Mo(110) with adsorbed CH2NC by rev-vdW-DF2 → shortest bond from adsorbate C to surface Mo 2.09 Å, shortest bond from adsorbate N to surface Mo 2.16 Å, longest C-N bond length within the adsorbate 1.42 Å, C-H bond length within the adsorbate 1.10 Å